We ran r2SCAN+rVV10 on LiAg3Si2O6 (Pca21, #29) and found that its magnetic moment per atom is 0.00 μ_B/atom.
We ran rev-vdW-DF2 on zinc-blende InAs (F-43m) and found that its magnetic moment per atom is 0.00 μ_B/atom.
We ran r2SCAN+U on CuFeO(PO4) (Pnma, #62) and found that its magnetic moment per atom is 0.00 μ_B/atom.
We ran r²SCAN on GdB3O6 (C2/c, #15) (remark: the magnetic order is undecided) and found that its magnetic moment per atom is 0.70 μ_B/atom.
We ran r²SCAN on Ca2N (R-3m, #166) and found that its magnetic moment per atom is 0.00 μ_B/atom.
When RbKSi6As6 (Cm, #8) is calculated with r2SCAN+rVV10, the magnetic moment per atom is 0.00 μ_B/atom.
We ran r²SCAN on IrSiSe (P21/c, #14) and found that its magnetic moment per atom is 0.00 μ_B/atom.
We ran r²SCAN on ordered Mg0.5Hg0.5O (R-3m, #166) and found that its magnetic moment per atom is 0.00 μ_B/atom.
When LaDyTi2O5S2 (I4mm, #107) is calculated with r²SCAN (remark: 4f moments left out), the magnetic moment per atom is 0.00 μ_B/atom.
We ran r2SCAN+U on CuGeO3 (P21/c, #14) and found that its magnetic moment per atom is 0.00 μ_B/atom.
We ran HSE on ordered Ga0.2Al0.8As (P3m1, #156) and found that its magnetic moment per atom is 0.00 μ_B/atom.
We ran r²SCAN on Nb7VC8 (Fm-3m, #225) and found that its magnetic moment per atom is 0.05 μ_B/atom.
When Pd3Au2Cd (P4/nmm) is calculated with r²SCAN, the magnetic moment per atom is 0.00 μ_B/atom.
We ran r²SCAN on Li6Zn13O16 (P-43n) and found that its magnetic moment per atom is 0.00 μ_B/atom.
We ran r2SCAN+U on VB2O4 (C2/c, #15) and found that its magnetic moment per atom is 0.00 μ_B/atom.
We ran r2SCAN+U on CuPd3O4 (P2/m, #10) and found that its magnetic moment per atom is 0.00 μ_B/atom.